Simulation summary

crystal; space group; functional; result
Cs3 F3 H12 N4; I4̄3d; r2SCAN + spin-orbit coupling; "valence-band spin-splitting energy 0.00 meV; magnitude of the conduction-band spin splitting 0.00 meV"
Ga2 Se1 Te2; Cc; r2SCAN + spin-orbit coupling; "valence-band spin-splitting energy 0.00 meV; VB spin-splitting coefficient α 0.19 eV Å; magnitude of the conduction-band spin splitting 29 meV; k-linear conduction-band spin-splitting coefficient 0.56 eV Å"
Cl2 K5 Nb1 O4; Amm2; r2SCAN + spin-orbit coupling; "valence-band spin-splitting energy 0.00 meV; magnitude of the conduction-band spin splitting 0.00 meV"
Bi4 Br2 Ru1; C2/m; r2SCAN + spin-orbit coupling; "valence-band spin-splitting energy 0.00 meV; VB spin-splitting coefficient α 0.00 eV Å; magnitude of the conduction-band spin splitting 0.00 meV; k-linear conduction-band spin-splitting coefficient 0.00 eV Å"
Cu1 O1 Sc1 Se1; P222₁; r2SCAN + spin-orbit coupling; "valence-band spin-splitting energy 18 meV; VB spin-splitting coefficient α 0.37 eV Å; magnitude of the conduction-band spin splitting 2 meV"
C₇H₁₆N₂O₄; P2₁; r2SCAN + spin-orbit coupling; "valence-band spin-splitting energy 0.00 meV; magnitude of the conduction-band spin splitting 0.00 meV"
As1 Br1 Cd2; I4̄2d; r2SCAN + spin-orbit coupling; "valence-band spin-splitting energy 24 meV; magnitude of the conduction-band spin splitting 0.00 meV; k-linear conduction-band spin-splitting coefficient 0.05 eV Å"
C₁₂H₁₁ClO₄S; P1̄; r2SCAN + spin-orbit coupling; "valence-band spin-splitting energy 0.00 meV; VB spin-splitting coefficient α 0.00 eV Å; magnitude of the conduction-band spin splitting 0.00 meV; k-linear conduction-band spin-splitting coefficient 0.00 eV Å"
Rb3 Se2 Te2 V1; Fmm2; r2SCAN + spin-orbit coupling; "valence-band spin-splitting energy 0.00 meV; VB spin-splitting coefficient α 0.09 eV Å; magnitude of the conduction-band spin splitting 0.00 meV; k-linear conduction-band spin-splitting coefficient 0.06 eV Å"
Ba1 Br4 K1 Li1; P2₁/m; r2SCAN + spin-orbit coupling; "valence-band spin-splitting energy 0.00 meV; VB spin-splitting coefficient α 0.00 eV Å; magnitude of the conduction-band spin splitting 0.00 meV; k-linear conduction-band spin-splitting coefficient 0.00 eV Å"
CdC₁₀N₂H₈Br₂; Cmmm; r2SCAN + spin-orbit coupling; "valence-band spin-splitting energy 0.00 meV; VB spin-splitting coefficient α 0.00 eV Å; magnitude of the conduction-band spin splitting 0.00 meV; k-linear conduction-band spin-splitting coefficient 0.00 eV Å"
F1 Ga1 Mo1 O4; P4/nmm; r2SCAN + spin-orbit coupling; "valence-band spin-splitting energy 0.00 meV; VB spin-splitting coefficient α 0.00 eV Å; magnitude of the conduction-band spin splitting 0.00 meV; k-linear conduction-band spin-splitting coefficient 0.00 eV Å"
Pt1 Rb2 Te2; Immm; r2SCAN + spin-orbit coupling; "valence-band spin-splitting energy 0.00 meV; VB spin-splitting coefficient α 0.00 eV Å; magnitude of the conduction-band spin splitting 0.00 meV; k-linear conduction-band spin-splitting coefficient 0.00 eV Å"
Cs1 Cu2 Sc3 Se6; C2/m; r2SCAN + spin-orbit coupling; "valence-band spin-splitting energy 0.00 meV; VB spin-splitting coefficient α 0.00 eV Å; magnitude of the conduction-band spin splitting 0.00 meV; k-linear conduction-band spin-splitting coefficient 0.00 eV Å"
C₁₄H₁₁NO₃; P2₁; r2SCAN + spin-orbit coupling; "valence-band spin-splitting energy 0.00 meV; magnitude of the conduction-band spin splitting 0.00 meV"
Cu1 Na1 S3 Ti1; Pnma; r2SCAN + spin-orbit coupling; "valence-band spin-splitting energy 0.00 meV; VB spin-splitting coefficient α 0.00 eV Å; magnitude of the conduction-band spin splitting 0.00 meV; k-linear conduction-band spin-splitting coefficient 0.00 eV Å"
Al2 C1 O1; R3̄m; r2SCAN + spin-orbit coupling; "valence-band spin-splitting energy 0.00 meV; VB spin-splitting coefficient α 0.00 eV Å; magnitude of the conduction-band spin splitting 0.00 meV; k-linear conduction-band spin-splitting coefficient 0.00 eV Å"
S1 Se2 Zr1; P2₁/m; r2SCAN + spin-orbit coupling; "valence-band spin-splitting energy 0.00 meV; VB spin-splitting coefficient α 0.00 eV Å; magnitude of the conduction-band spin splitting 0.00 meV; k-linear conduction-band spin-splitting coefficient 0.00 eV Å"
C₁₅H₁₅FN₂OS; Cc; r2SCAN + spin-orbit coupling; "valence-band spin-splitting energy 0.00 meV; magnitude of the conduction-band spin splitting 0.00 meV"
SrSb2O4; C2/m; r2SCAN + spin-orbit coupling; "valence-band spin-splitting energy 0.00 meV; VB spin-splitting coefficient α 0.00 eV Å; magnitude of the conduction-band spin splitting 0.00 meV; k-linear conduction-band spin-splitting coefficient 0.00 eV Å"
YInTeO6; P312; r2SCAN + spin-orbit coupling; "valence-band spin-splitting energy 9 meV; magnitude of the conduction-band spin splitting 0.00 meV"
Al1 O5 Sc1 Sr2; Cmc2₁; r2SCAN + spin-orbit coupling; "valence-band spin-splitting energy 5 meV; magnitude of the conduction-band spin splitting 0.00 meV"
O13 Pb4 Sb3 Tl1; R3m; r2SCAN + spin-orbit coupling; "valence-band spin-splitting energy 1 meV; magnitude of the conduction-band spin splitting 0.00 meV; k-linear conduction-band spin-splitting coefficient 0.06 eV Å"
C₂HAgN₄O₂; P2₁/c; r2SCAN + spin-orbit coupling; "valence-band spin-splitting energy 0.00 meV; VB spin-splitting coefficient α 0.00 eV Å; magnitude of the conduction-band spin splitting 0.00 meV; k-linear conduction-band spin-splitting coefficient 0.00 eV Å"
Rb4Mg3Cl10; I4/mmm; r2SCAN + spin-orbit coupling; "valence-band spin-splitting energy 0.00 meV; VB spin-splitting coefficient α 0.00 eV Å; magnitude of the conduction-band spin splitting 0.00 meV; k-linear conduction-band spin-splitting coefficient 0.00 eV Å"
Cs2Ti5O11; C2/m; r2SCAN + spin-orbit coupling; "valence-band spin-splitting energy 0.00 meV; VB spin-splitting coefficient α 0.00 eV Å; magnitude of the conduction-band spin splitting 0.00 meV; k-linear conduction-band spin-splitting coefficient 0.00 eV Å"
ordered MgTe₀.₅S₀.₅; P3m1; r2SCAN + spin-orbit coupling; "valence-band spin-splitting energy 0.00 meV; magnitude of the conduction-band spin splitting 0.00 meV"
Ca1 O8 P2 Zr1; Pnma; r2SCAN + spin-orbit coupling; "valence-band spin-splitting energy 0.00 meV; VB spin-splitting coefficient α 0.00 eV Å; magnitude of the conduction-band spin splitting 0.00 meV; k-linear conduction-band spin-splitting coefficient 0.00 eV Å"
Cs2 Mo3 O10; C2/c; r2SCAN + spin-orbit coupling; "valence-band spin-splitting energy 0.00 meV; VB spin-splitting coefficient α 0.00 eV Å; magnitude of the conduction-band spin splitting 0.00 meV; k-linear conduction-band spin-splitting coefficient 0.00 eV Å"
KBC4N4; I41/a; r2SCAN + spin-orbit coupling; "valence-band spin-splitting energy 0.00 meV; VB spin-splitting coefficient α 0.00 eV Å; magnitude of the conduction-band spin splitting 0.00 meV; k-linear conduction-band spin-splitting coefficient 0.00 eV Å"
C13H14BrNO; P21; r2SCAN + spin-orbit coupling; "valence-band spin-splitting energy 0.00 meV; magnitude of the conduction-band spin splitting 0.00 meV"
Ag1 K1 Mg1 S2; P2/c; r2SCAN + spin-orbit coupling; "valence-band spin-splitting energy 0.00 meV; VB spin-splitting coefficient α 0.00 eV Å; magnitude of the conduction-band spin splitting 0.00 meV; k-linear conduction-band spin-splitting coefficient 0.00 eV Å"